Simulation summary

Ge-doped InP (F-43m, 7.3×10²⁰ cm⁻³, 3.7% of P sites substituted) (periodically arranged neutral dopants, cell fixed to the undoped r2SCAN+rVV10 one) was studied in r2SCAN (remark: not checked against measurements), where its mean stress-free linear lattice strain equals 0.149 %, its dopant lattice expansion coefficient β = (Δa/a)/N equals 2.05 Å^3 and its theoretical lattice-strain component of ΔEg upon doping equals -0.026 eV. ZnO (P63mc) with In on 1.39% of the Zn sites (5.9×10²⁰ cm⁻³) (periodic array of neutral dopants, at the undoped r2SCAN lattice) was studied in r2SCAN (remark: not checked against measurements), where its mean stress-free linear lattice strain equals 0.194 %, its c-axis strain εc for an unconstrained cell equals 0.201 %, its fractional change in lattice spacing normal to c if the supercell were relaxed equals 0.190 %, its dopant lattice expansion coefficient β = (Δa/a)/N equals 3.30 Å^3 and its theoretical lattice-strain component of ΔEg upon doping equals -0.009 eV. Within r2SCAN, Ge-substituted GaN (P63mc, N-site dopant fraction 1.39%, dopant density 6.1×10²⁰ cm⁻³) (neutral dopants arranged periodically, cell fixed to the undoped r2SCAN cell) (remark: not checked against measurements) is found to have a mean stress-free linear lattice strain of 0.365 %, a c-axis strain εc for an unconstrained cell of 0.492 %, a fractional change in lattice spacing normal to c if the supercell were relaxed of 0.301 %, a dopant lattice expansion coefficient β = (Δa/a)/N of 5.98 Å^3 and a theoretical lattice-strain component of ΔEg upon doping of -0.080 eV. bulk GaN (P63mc) in which cadmium occupies 2.78% of the gallium positions (impurity density 1.2×10²¹ cm⁻³) (neutral dopants arranged periodically, cell fixed to the undoped r2SCAN cell) was studied in r2SCAN (remark: not checked against measurements), where its mean stress-free linear lattice strain equals 0.324 %, its c-axis strain εc for an unconstrained cell equals 0.448 %, its fractional change in lattice spacing normal to c if the supercell were relaxed equals 0.263 %, its dopant lattice expansion coefficient β = (Δa/a)/N equals 2.66 Å^3 and its theoretical lattice-strain component of ΔEg upon doping equals -0.071 eV. 2H-MoSe₂ (space group P63/mmc) with As replacing 1% of the Se atoms (3.2×10²⁰ cm⁻³) (charge-neutral periodic doped supercell of the layered bulk, at the pristine r2SCAN+rVV10 lattice parameters) was studied in r2SCAN+rVV10 (remark: not checked against measurements), where its mean stress-free linear lattice strain equals -0.082 %, its c-axis strain εc for an unconstrained cell equals -0.424 %, its fractional change in lattice spacing normal to c if the supercell were relaxed equals 0.089 %, its dopant lattice expansion coefficient β = (Δa/a)/N equals -2.54 Å^3 and its theoretical lattice-strain component of ΔEg upon doping equals -0.023 eV. Within r2SCAN, GaN (P63mc) with Ge on 2.78% of the N sites (1.2×10²¹ cm⁻³) (periodic array of neutral dopants, at the undoped r2SCAN lattice) (remark: not checked against measurements) is found to have a mean stress-free linear lattice strain of 0.727 %, a c-axis strain εc for an unconstrained cell of 0.965 %, a fractional change in lattice spacing normal to c if the supercell were relaxed of 0.608 %, a dopant lattice expansion coefficient β = (Δa/a)/N of 5.96 Å^3 and a theoretical lattice-strain component of ΔEg upon doping of -0.158 eV. Within r2SCAN, InGaZnO₄ (R3m) with [Sn_Ga] = 4.9×10²⁰ cm⁻³ (4% of all Ga sites) (neutral impurities arranged periodically in a crystal with distinct Ga and Zn layers, at the pure host's r2SCAN lattice constants) (remark: not checked against measurements) is found to have a mean stress-free linear lattice strain of 0.201 %, a c-axis strain εc for an unconstrained cell of 0.138 %, a fractional change in lattice spacing normal to c if the supercell were relaxed of 0.232 %, a dopant lattice expansion coefficient β = (Δa/a)/N of 4.10 Å^3 and a theoretical lattice-strain component of ΔEg upon doping of -0.022 eV. 2H-WS2 (P63/mmc) with Br on 2.08% of the S sites (7.7×10²⁰ cm⁻³) (bulk layered crystal, periodic array of neutral dopants, at the undoped r2SCAN+rVV10 lattice) was studied in r2SCAN+rVV10 (remark: not checked against measurements), where its mean stress-free linear lattice strain equals 0.086 %, its c-axis strain εc for an unconstrained cell equals 0.211 %, its fractional change in lattice spacing normal to c if the supercell were relaxed equals 0.024 %, its dopant lattice expansion coefficient β = (Δa/a)/N equals 1.13 Å^3 and its theoretical lattice-strain component of ΔEg upon doping equals 0.011 eV. Bi-doped GaAs (F-43m, 3.4×10²⁰ cm⁻³, 1.56% of As sites substituted) (neutral dopants arranged periodically, cell fixed to the undoped r2SCAN cell) was studied in r2SCAN, where its mean stress-free linear lattice strain equals 0.183 % and its dopant lattice expansion coefficient β = (Δa/a)/N equals 5.34 Å^3. 2H-MoTe₂ (space group P63/mmc) with P replacing 2.08% of the Te atoms (5.4×10²⁰ cm⁻³) (charge-neutral periodic doped supercell of the layered bulk, at the pristine r2SCAN+rVV10 lattice parameters) was studied in r2SCAN+rVV10 (remark: not checked against measurements), where its mean stress-free linear lattice strain equals -0.196 %, its c-axis strain εc for an unconstrained cell equals -0.432 %, its fractional change in lattice spacing normal to c if the supercell were relaxed equals -0.078 %, its dopant lattice expansion coefficient β = (Δa/a)/N equals -3.63 Å^3 and its theoretical lattice-strain component of ΔEg upon doping equals -0.021 eV. GaN (P63mc) with Si on 2.78% of the N sites (1.2×10²¹ cm⁻³) (periodic array of neutral dopants, at the undoped r2SCAN lattice) was studied in r2SCAN (remark: not checked against measurements), where its mean stress-free linear lattice strain equals 0.690 %, its c-axis strain εc for an unconstrained cell equals 0.932 %, its fractional change in lattice spacing normal to c if the supercell were relaxed equals 0.569 %, its dopant lattice expansion coefficient β = (Δa/a)/N equals 5.66 Å^3 and its theoretical lattice-strain component of ΔEg upon doping equals -0.151 eV. bulk GaN (P63mc) in which zinc occupies 2.78% of the gallium positions (impurity density 1.2×10²¹ cm⁻³) (neutral dopants arranged periodically, cell fixed to the undoped r2SCAN cell) was studied in r2SCAN (remark: not checked against measurements), where its mean stress-free linear lattice strain equals 0.043 %, its c-axis strain εc for an unconstrained cell equals 0.136 %, its fractional change in lattice spacing normal to c if the supercell were relaxed equals -0.003 %, its dopant lattice expansion coefficient β = (Δa/a)/N equals 0.36 Å^3 and its theoretical lattice-strain component of ΔEg upon doping equals -0.013 eV. 2H-MoSe2 (P63/mmc) with P on 2.08% of the Se sites (6.7×10²⁰ cm⁻³) (bulk layered crystal, periodic array of neutral dopants, at the undoped r2SCAN+rVV10 lattice) was studied in r2SCAN+rVV10 (remark: not checked against measurements; rough, as the carriers share unlike valleys), where its mean stress-free linear lattice strain equals -0.193 %, its c-axis strain εc for an unconstrained cell equals -0.784 %, its fractional change in lattice spacing normal to c if the supercell were relaxed equals 0.102 %, its dopant lattice expansion coefficient β = (Δa/a)/N equals -2.88 Å^3 and its theoretical lattice-strain component of ΔEg upon doping equals -0.041 eV. Within r2SCAN, Si (Fd-3m) doped with 1.56 at.% substitutional N (7.7×10²⁰ cm⁻³) (neutral dopant in a 3m configuration, repeated periodically, cell clamped at the dopant-free r2SCAN lattice) (remark: another form is close in energy, and other methods may prefer it) is found to have a mean stress-free linear lattice strain of -0.457 % and a dopant lattice expansion coefficient β = (Δa/a)/N of -5.90 Å^3. Within r2SCAN, SiGe (F-43m) with B on 1.56% of the Si sites (3.7×10²⁰ cm⁻³) (ordered alloy, periodic array of neutral dopants, at the undoped r2SCAN lattice) (remark: not checked against measurements) is found to have a mean stress-free linear lattice strain of -0.207 %, a dopant lattice expansion coefficient β = (Δa/a)/N of -5.64 Å^3 and a theoretical lattice-strain component of ΔEg upon doping of -0.010 eV. Within r2SCAN, W-substituted β-Ga₂O₃ (C2/m, W on Ga sites, W/(W+Ga) = 4.17 at.%, 1.6×10²¹ cm⁻³) (periodic array of neutral dopants, site beside 6 O, at the undoped r2SCAN lattice, site symmetry m) (remark: not checked against measurements) is found to have a mean stress-free linear lattice strain of 0.455 %, a lattice strain along a if the cell were freed of 0.466 %, a lattice strain along b if the cell were freed of 0.616 %, a lattice strain normal to a and b if the cell were freed of 0.285 %, a dopant lattice expansion coefficient β = (Δa/a)/N of 2.87 Å^3 and a theoretical lattice-strain component of ΔEg upon doping of -0.106 eV. Within r2SCAN, R3m InGaZnO₄ with 25% of the Ga atoms replaced by Si (3.1×10²¹ cm⁻³) (neutral impurities arranged periodically in a crystal with distinct Ga and Zn layers, at the pure host's r2SCAN lattice constants) (remark: not checked against measurements) is found to have a mean stress-free linear lattice strain of -0.147 %, a c-axis strain εc for an unconstrained cell of -0.477 %, a fractional change in lattice spacing normal to c if the supercell were relaxed of 0.018 %, a dopant lattice expansion coefficient β = (Δa/a)/N of -0.48 Å^3 and a theoretical lattice-strain component of ΔEg upon doping of 0.025 eV. R3m InGaZnO₄ with 11.1% of the Zn atoms replaced by Si (1.4×10²¹ cm⁻³) (neutral impurities arranged periodically in a crystal with distinct Ga and Zn layers, at the pure host's r2SCAN lattice constants) was studied in r2SCAN (remark: not checked against measurements), where its mean stress-free linear lattice strain equals 0.226 %, its c-axis strain εc for an unconstrained cell equals 0.476 %, its fractional change in lattice spacing normal to c if the supercell were relaxed equals 0.101 %, its dopant lattice expansion coefficient β = (Δa/a)/N equals 1.66 Å^3 and its theoretical lattice-strain component of ΔEg upon doping equals -0.033 eV. Within r2SCAN, Bi-doped SiGe (F-43m, 6.25% of Ge sites substituted, 1.5×10²¹ cm⁻³) (chemically ordered alloy, periodic neutral impurities, r2SCAN lattice of the undoped host) (remark: not checked against measurements; rough, as the carriers share unlike valleys) is found to have a mean stress-free linear lattice strain of 0.656 %, a dopant lattice expansion coefficient β = (Δa/a)/N of 4.48 Å^3 and a theoretical lattice-strain component of ΔEg upon doping of 0.030 eV. Within r2SCAN, InGaZnO₄ (R3m) with [Ge_In] = 7.7×10²⁰ cm⁻³ (6.25% of all In sites) (neutral impurities arranged periodically in a crystal with distinct Ga and Zn layers, at the pure host's r2SCAN lattice constants) (remark: not checked against measurements) is found to have a mean stress-free linear lattice strain of -0.122 %, a c-axis strain εc for an unconstrained cell of 0.139 %, a fractional change in lattice spacing normal to c if the supercell were relaxed of -0.253 %, a dopant lattice expansion coefficient β = (Δa/a)/N of -1.59 Å^3 and a theoretical lattice-strain component of ΔEg upon doping of 0.008 eV. Within r2SCAN, Ga-doped SiGe (F-43m, 8.7×10²⁰ cm⁻³, 3.7% of Si sites substituted) (chemically ordered alloy, periodic neutral impurities, r2SCAN lattice of the undoped host) (remark: not checked against measurements) is found to have a mean stress-free linear lattice strain of 0.079 %, a dopant lattice expansion coefficient β = (Δa/a)/N of 0.91 Å^3 and a theoretical lattice-strain component of ΔEg upon doping of 0.004 eV. Within r2SCAN, 4H-SiC (P63mc) with In on 2.78% of the C sites (1.3×10²¹ cm⁻³) (periodic array of neutral dopants, site beside 4 Si (hexagonal), at the undoped r2SCAN lattice, site symmetry 3m) (remark: not checked against measurements; another form is close in energy, and other methods may prefer it) is found to have a mean stress-free linear lattice strain of 1.024 %, a c-axis strain εc for an unconstrained cell of 1.281 %, a fractional change in lattice spacing normal to c if the supercell were relaxed of 0.895 %, a dopant lattice expansion coefficient β = (Δa/a)/N of 7.62 Å^3 and a theoretical lattice-strain component of ΔEg upon doping of -0.018 eV. Si (Fd-3m) doped with 0.463 at.% substitutional Sn (2.3×10²⁰ cm⁻³) (neutral dopants arranged periodically, cell fixed to the undoped r2SCAN cell) was studied in r2SCAN, where its mean stress-free linear lattice strain equals 0.091 % and its dopant lattice expansion coefficient β = (Δa/a)/N equals 3.95 Å^3. R3m InGaZnO₄ with 11.1% of the Ga atoms replaced by Zr (1.4×10²¹ cm⁻³) (neutral impurities arranged periodically in a crystal with distinct Ga and Zn layers, at the pure host's r2SCAN lattice constants) was studied in r2SCAN (remark: not checked against measurements), where its mean stress-free linear lattice strain equals 0.637 %, its c-axis strain εc for an unconstrained cell equals 0.597 %, its fractional change in lattice spacing normal to c if the supercell were relaxed equals 0.657 %, its dopant lattice expansion coefficient β = (Δa/a)/N equals 4.67 Å^3 and its theoretical lattice-strain component of ΔEg upon doping equals -0.073 eV.